{"compound": "hafnon (hafnium orthosilicate)", "system": "Ni atom occupying a Hf lattice site, charge -2, spin 1, about C2v symmetry, nucleus: Ni with 6 O at 2.07 to 2.20 Å, part of the defect and with the most spin", "method": "DD-PBE0 on HSE06 geometries", "remark": "transition-metal guests' couplings missed their lab check; the orbital term is left out, and may be large", "dipolar hyperfine parameter T for ⁶¹Ni (A∥ = A_iso + 2T) [MHz]": 4.94}
{"compound": "solid Al(C5Me5)2H", "system": "molecular crystal, space group Pbca, 8 formula units per primitive cell", "method": "r²SCAN-D4//rev-vdW-DF2", "remark": "the same calculation in rev-vdW-DF2 missed its lab check on differences between like compounds", "energy of sublimation in the static-lattice approximation [kJ mol⁻¹]": 101.1, "Δ_subH at 298 K (approximated by static Δ_subE − 2RT) [kJ mol⁻¹]": 96.2, "D4 term of the sublimation energy excluding zero-point and thermal effects [kJ mol⁻¹]": 71.4}
{"compound": "dissociation of MoCl4* into MoCl3* and Cl* on the Si-terminated (112) surface of tetragonal MoSi2 precovered with 8.1 Cl atoms/nm²", "system": "1.24 nm² cell", "method": "rev-vdW-DF2", "remark": "this method missed its lab check on clean surfaces' barriers; the surface itself rearranges; the layer has a lower arrangement that the search missed; may include a further rebuilding of the surface; no saddle, and the path may rise further", "barrier along the proposed path, relative to the adsorbed reactant [eV]": 1.67}
{"compound": "interfacial Sn in the Rh(111)/Ti-TiN(111) coincidence interface (Ti-terminated TiN)", "system": "one solute atom per 1.00 nm², matched at 16:13 surface cells, rotated by 13.9°, TiN strained by -0.4% and -0.4%", "method": "DFT (r2SCAN)", "remark": "not checked against measurements; an idealized interface, with no sites tried inside the TiN; the conductor would break within itself first", "free-surface segregation energy of a solute from a substitutional site in bulk Rh to the Rh fracture surface (negative if bound) [eV]": -1.44}
{"compound": "gas-phase ligand exchange between HfF4 and BBr3 to form HfBrF3 and BBr2F", "method": "ωB97M-V//ωB97X-D3(BJ)", "remark": "not checked against measurements; part of the path wasn't followed, so the barrier may be higher", "Δ‡H at 298 K referenced to the separated reactants (singlet reaction path) [kJ mol⁻¹]": -12.9}
{"compound": "intergranular diffusion of titanium along the Σ5(310)[001] symmetrical tilt boundary of bcc tungsten", "method": "RPBE", "remark": "the same calculation in r2SCAN missed its lab check", "energy of substitutional Ti relative to the lowest-energy Ti configuration there [eV]": 0.00, "substitutional titanium–tungsten vacancy pair energy relative to the most stable titanium state there [eV]": 1.82, "relative energy of the Ti interstitial or interstitialcy, referenced to the most stable Ti state there [eV]": 2.85}
{"compound": "β-silicon nitride", "space_group": "#176", "system": "defect pair of antisite Si on the N sublattice and a Mg atom occupying a Si lattice site, charge 0, spin 1/2, on the N site with 3 Si at a mean 1.73 Å, about Cs symmetry, nucleus: N with 3 Si at 1.72 to 1.76 Å, 1.76 Å from the atom with the most spin, mean of 2 alike", "method": "hybrid DFT (HSE06)", "integrated p spin density inside the atomic PAW sphere [electrons]": 0.028}
{"compound": "InP (indium(III) phosphide)", "system": "defect pair of a P-site vacancy and a Mg atom occupying an In lattice site, charge +1, spin 1/2, about C3v symmetry, nucleus: In with 3 P at 2.52 Å, with the most spin, mean of 3 alike", "method": "r²SCAN on HSE06 geometries", "remark": "this charge is never the stable one; the isotropic part lacks core polarization; in a test radical the isotropic part was over 25% off the all-electron value", "¹¹⁵In isotropic hyperfine constant [MHz]": 193, "axial component of the ¹¹⁵In hyperfine tensor, (A∥ − a_iso)/2 [MHz]": 51.1}
{"compound": "the gas-phase protolysis SiH2Cl2 + PH3 → PH2SiH2Cl + HCl", "method": "CCSD(T)//ωB97X-D3(BJ)", "remark": "the same calculation in ωB97M-V missed its lab check on activation energies", "enthalpy of activation at 298 K (singlet pathway, from separated reactants) [kJ mol⁻¹]": 158.6}
{"compound": "Ta4N3", "space_group": "I4/mmm", "system": "Mg migration by the interstitial mechanism, vacancy-ordered rock-salt structure", "method": "optB86b-vdW on r²SCAN geometries", "remark": "not checked against measurements", "in-plane migration barrier, (001) plane [eV]": 2.57, "Em (3D), upper bound [eV]": 3.04, "solution energy at the highest saddle point, relative to bulk Mg [eV]": 10.20}
{"compound": "wurtzite AlN with a proton bonded to N at its 180° (21-30) domain wall", "system": "an IDB* with a kink every 2½ cells, whose step moves those kinks, charge +1, one defect per 123 Å² of wall", "method": "r²SCAN+rVV10", "remark": "not checked against measurements; a lower path may be missing; uncorrected for its images' field, which can attract the wall", "barrier to the wall stepping through the defect in the more favourable direction [eV]": 0.986, "energy barrier for the domain wall to step through the defect in the harder direction [eV]": 0.987, "overall energy barrier for the domain wall to pass the defect, easier direction [eV]": 2.071, "highest overall energy barrier for domain-wall motion past the defect in the harder direction [eV]": 2.139}
{"compound": "ordered AlSb0.125As0.875", "space_group": "#216", "system": "Ni atom occupying an Al lattice site, an ordered alloy, on the 16e site with 3 As + 1 Sb neighbours at a mean 2.49 Å", "method": "r²SCAN with HSE06 band edges", "remark": "less sure for a partly filled d or f shell; this method missed its lab check", "(0/+1) defect level above the top of the valence band [eV]": 0.14, "donor ionization energy (0/+1) [eV]": 1.52, "acceptor ionization energy (−1/0) [eV]": 0.76, "(−1/0) defect level below the bottom of the conduction band [eV]": 0.90}
{"compound": "bare Ru(0001) surface", "system": "band of the in-plane vibration of H bonded to three Ru (mixed with the up-and-down vibration of H bonded to three Ru; the higher in wavenumber of 2 such; one mode per cell) at the reacting site after the step C5H5* → C5H4* + H* (earlier: Cp is adsorbed alone), 1.0 nm² cell", "method": "DFT (PBEsol)", "remark": "such values missed their lab check in r2SCAN+rVV10; the product may have lower forms", "band position (harmonic approximation) [1/cm]": 850}
{"compound": "Co on a Ni site at the Σ5 (210)[001] symmetric tilt grain boundary of CaF2-type NiSi2", "system": "one solute atom per 1.30 nm²", "method": "DFT (PBEsol)", "remark": "not checked against measurements; the cut leaves faces that lie above the crystal's plain ones", "change in Griffith work of interfacial separation per solute atom (Rice-Wang, negative if embrittling), solute at the energetically preferred site on either fracture surface [eV]": 0.39}
{"compound": "amorphous In-Ga mixed oxide with a molar In-to-Ga ratio of 1:2", "system": "Ga atom (with a share of the trapped electrons; neighbours O at 1.90, 1.91 and 1.92 Å; nearest metal In at 2.68 Å; 2.62 Å from the defect) at an O vacancy holding one H (charge -1; as H on metal; the missing O was bonded to 3 Ga; nearest metals Ga at 2.0 Å, Ga at 2.0 Å, Ga at 2.6 Å, In at 3.2 Å and Ga at 3.3 Å)", "method": "DFT (r2SCAN)", "remark": "a learned potential made the glass; metals trap two of the electrons, and in HSE06 such forms are almost never as stable as charge +1", "sphere-projected s population difference for the same atom (defective minus defect-free)": 0.11}
{"compound": "clean h-La2O3(0001) surface", "system": "surface O atom (bonded to H and 3 La; 0.5 Å above the adsorbate-free surface's top heavy atom) beside reacted HF (split into F (on La) and H (on O)), coverage 0.83 per nm²", "method": "r²SCAN ΔSCF on r²SCAN+rVV10 geometries", "remark": "its lab check passed, but had no case like this; the substrate's O line converged slowly; other products may be lower", "initial-state contribution to the O 1s core-level shift relative to the substrate peak [eV]": 1.32}
{"compound": "amorphous SiO2 with 4.1 OH per nm²", "system": "band of the Si-O stretch of OH bonded to Si (one mode per cell) at the reacting site after the step O-H* + SiPh(OMe)3 → O-SiPh(OMe)2* + MeOH, 1.5 nm² cell", "method": "DFT (PBEsol)", "remark": "one small patch, and a learned potential made the glass; the product may have lower forms", "mean length of the bonds involved in the stretch [Å]": 1.614}
{"compound": "NbAl3 (niobium trialuminide)", "space_group": "#139", "system": "P at a vacancy trap on the Nb sublattice, P next to 8 Al", "method": "DFT (r2SCAN)", "remark": "not checked against measurements", "interstitial P–vacancy binding energy without zero-point correction (positive = attractive) [eV]": 3.72, "binding energy Eb between the vacancy and the P interstitial (zero-point vibrations included, positive if binding is favourable) [eV]": 3.74}
{"compound": "vacant O site in amorphous In–Zn oxide (In:Zn = 1:3)", "system": "153-atom sample no. 5", "method": "HISS + transition-state theory with r²SCAN prefactors", "remark": "a learned potential made the glass; not checked against measurements", "activation energy of the defect diffusion coefficient, charge +2, 100–400 °C [eV]": 1.53, "log10 of the diffusion pre-exponential factor D0 in cm²/s, charge state +2, 100 to 400 °C": 0.3}
{"compound": "vapor-phase oxidative addition (OA) step CoH(PF3)3 + SiH2Cl2 → CoH2(SiHCl2)(PF3)3", "method": "r²SCAN-D4//ωB97X-D3(BJ)", "remark": "the same calculation in ωB97M-V missed its lab check on transition metals' reaction enthalpies", "enthalpy change from reactants to products at 298 K [kJ mol⁻¹]": -148.1}
{"compound": "an O vacancy holding one H in amorphous SnO2", "system": "12 sampled sites that can trap electrons, Fermi level at the conduction band minimum", "method": "DFT (r2SCAN)", "remark": "a learned potential made the glass; not checked against measurements", "proportion of sites with a stable charge of +1 [%]": 100}
{"compound": "clean (10-10) facet of AlN", "system": "ordered monolayer of the alcohol C4H10O (R-OH → RO* + H*, R = butyl, H* on a surface anion), 4.32 molecules per nm², 2 per cell", "method": "rev-vdW-DF2", "remark": "this kind of calculation missed its lab check; such changes were mostly too negative", "coating-induced vacuum level shift without band bending [eV]": -0.20}
{"compound": "surface step Si3H8* → SiH3SiH2SiH2* + H* on the Ni termination of δ-Ni2Si(100) (cell axes b < a < c) covered beforehand with 2.9 CH2CHCH2 per nm²", "system": "1.05 nm² cell", "method": "RPBE//rev-vdW-DF2", "remark": "not checked against measurements; the layer rearranges into a higher form than its reference, and a lower one may exist; an adsorbate has partly split; it may split as it lands", "reaction energy with each species adsorbed separately [eV]": -0.06}
{"compound": "bare Cu(110)", "system": "reaction WCl5 → WCl4* + Cl* (dissociative adsorption), 1.08 nm² cell", "method": "r²SCAN+rVV10", "zero-point energy correction to the activation energy from the adsorbed state [eV]": -0.01, "ZPE(TS) − ZPE(separated reactants) [eV]": 0.01, "ZPE correction to the adsorption energy of the unreacted adsorbed state [eV]": 0.02, "zero-point vibrational energy (ZPVE) correction to the reaction energy of the product relative to the separated reactants [eV]": 0.01}
{"compound": "Au (gold)", "system": "Sn–vacancy pair moving on the Au sublattice, path: the lowest for long-range travel", "method": "DFT (r2SCAN)", "remark": "a rival form or path lies close; the same calculation in PBEsol missed its lab check", "migration volume (positive if pressure raises the barrier) [Å^3]": 2.9, "strain derivative of the migration barrier for biaxial strain in the (111) plane (tensile positive), minimum over orientations [meV/%]": -23, "rate of change of the diffusion barrier with equibiaxial tensile strain in the (111) plane, highest value over orientations [meV/%]": 0, "min. dE_m/dε over orientations (uniaxial stress ∥ [100], tensile ε > 0) [meV/%]": -41, "highest change in migration barrier per unit tensile strain over all orientations, uniaxial stress along [100] [meV/%]": 18}
{"compound": "monoclinic zirconium dioxide", "space_group": "#14", "system": "defect pair of an interstitial H atom and an Y atom occupying a Zr lattice site, charge -1, spin 1/2, about C1 symmetry, nucleus: Zr with 7 O at 2.08 to 2.26 Å, 3.24 Å from the atom with the most spin", "method": "r²SCAN on HSE06 geometries", "remark": "hardly checked against measurements for such a metal; this charge is never the stable one; the orbital term is left out, and may be large; the isotropic part lacks core polarization; in a test radical the isotropic part was over 25% off the all-electron value", "⁹¹Zr anisotropic hyperfine coupling constant b (A∥ = a + 2b) [MHz]": -5.75}
{"compound": "tetragonal SrTiO3", "space_group": "I4/mcm", "system": "Mo on Ti's site, charge +1, spin 1/2, about C1 symmetry, nucleus: O with 1 Mo at 1.86 Å, 1 Ti at 2.14 Å and 2 Sr at 2.69 to 2.73 Å, 1.86 Å from the atom with the most spin", "method": "hybrid DFT (HSE06)", "remark": "some of the distortion may be the host's own", "¹⁷O A-tensor eigenvalue of smallest magnitude [MHz]": -0.21, "intermediate-magnitude principal value of the ¹⁷O hyperfine tensor [MHz]": 4.64, "¹⁷O principal hyperfine coupling constant (largest in magnitude) [MHz]": 4.80, "core-polarisation term of the isotropic ¹⁷O HFCC [MHz]": -3.48}
{"compound": "gas-phase protolysis Nb((CH3)3CN)(N(CH3)2)3 + N2H4 → Nb((CH3)3CN)(N(CH3)2)2(NH2NH) + HN(CH3)2", "method": "transition-state theory with Eckart tunneling on r²SCAN-D4//ωB97X-D3(BJ)", "remark": "the same calculation in ωB97M-V missed its lab check on rates", "log10(k∞/cm³ molecule⁻¹ s⁻¹) at 100 °C": -16.1, "log10(k∞/cm³ molecule⁻¹ s⁻¹) at 200 °C": -15.9, "log10(k∞/cm³ molecule⁻¹ s⁻¹) at 300 °C": -15.8, "log10(k∞/cm³ molecule⁻¹ s⁻¹) at 400 °C": -15.6}
{"compound": "gaseous FeO(OH)2", "system": "name: dihydroxooxoiron", "method": "G0W0@ωB97X-D3(BJ)//ωB97X-D3(BJ)", "remark": "not checked against measurements", "binding energy of occupied level 13, counted from the highest, with levels of like energy grouped [eV]": 15.2, "binding energy of occupied level 14, counted from the highest, with levels of like energy grouped [eV]": 15.5, "binding energy of occupied level 15, counted from the highest, with levels of like energy grouped [eV]": 17.2, "binding energy of occupied level 16, counted from the highest, with levels of like energy grouped [eV]": 17.8, "binding energy of occupied level 17, counted from the highest, with levels of like energy grouped [eV]": 17.9, "binding energy of occupied level 18, counted from the highest, with levels of like energy grouped [eV]": 28.1}
{"compound": "amorphous InGaZnO4 with a surface OH density of 6.9 nm⁻²", "system": "reaction O-H* + ZnMe2 → O-ZnMe* + CH4 (first ligand exchange), 1.16 nm² cell", "method": "transition-state theory on RPBE//r²SCAN+rVV10", "remark": "r2SCAN+rVV10 missed its lab check on barriers; one patch of a glass that a learned potential made", "common logarithm of the reaction rate in s⁻¹ per open site under 1 Torr of reactant gas at 100 °C": -9.5, "common logarithm of the reaction rate in s⁻¹ per open site under 1 Torr of reactant gas at 200 °C": -7.3, "common logarithm of the reaction rate in s⁻¹ per open site under 1 Torr of reactant gas at 300 °C": -5.8, "common logarithm of the reaction rate in s⁻¹ per open site under 1 Torr of reactant gas at 400 °C": -4.8}
{"compound": "HfO2/SiO2 bilayer on (110) silicon", "system": "Hf atom (bonded to 5 O at 1.97 to 2.22 Å; 2.3 Å from the defect's centre; 1.4 Å into the amorphous HfO2 from the SiO2/HfO2 interface nearest the channel's upper face) at an O vacancy (charge 0; 0.6 Å into the amorphous SiO2 from the SiO2/HfO2 interface nearest the channel's upper face) in a stack", "method": "r²SCAN ΔSCF on HSE06 geometries", "remark": "atoms' shifts narrowly missed their lab check; one small model of the interface; without the defect, a final state kept from drawing electrons into an empty level; a final state kept from drawing electrons into an empty level; the frozen core made Hf's shifts 21% too large in test molecules", "XPS binding-energy shift of Hf 4f from the same atom's defect-free value [eV]": -0.41}
{"compound": "surface-hydroxylated anatase TiO2(001) (4.7 OH_t/nm²)", "system": "N atom (bonded to 2 C and Si) of intact adsorbed SiMe2(NMe2)2, coverage 0.78 per nm²", "method": "r²SCAN ΔSCF on r²SCAN+rVV10 geometries", "remark": "not checked against measurements; the real surface's full reconstruction is left out; at best metastable, as a reacted form is lower", "N 1s binding energy shift relative to N bonded to 2 C and one Si in gas-phase SiMe2(NMe2)2 [eV]": 0.26, "initial-state N 1s binding-energy shift vs. N bound to 2 C and Si in gas-phase bis(dimethylamino)dimethylsilane [eV]": 1.19, "N 1s final-state shift referenced to N bonded to 2 C and Si in the free Me2Si(NMe2)2 molecule [eV]": -0.93}